DFT-HSE06 run on Cl on O's site in amorphous InGaZnO4 of low density (5.24 g/cm³), mean over sites (remark: a learned potential made the glass; not checked against measurements; some of its traps are shallow in r2SCAN, and may ionise in a larger cell) finished: transition level below conduction band (+1/-1) = -0.46 eV
ωB97M-V//r2SCAN+rVV10 with a CCSD(T) cluster correction run on amorphous SiO2 with 4.1 OH/nm², reaction O-H* + O-Si(nPr)(OMe)2* → (O)2Si(nPr)(OMe)* + MeOH (later ligand exchange; following O-H* + Si(nPr)(OMe)3 → O-Si(nPr)(OMe)2* + MeOH; the grafted Si is bonded to one O of the surface), 1.45 nm² cell (remark: r2SCAN+rVV10 missed its lab check on barriers; one patch of a glass that a learned potential made; the saddle covers only part of the step) finished: activation barrier = 1.44 eV, reverse barrier (from the adsorbed products) = 1.11 eV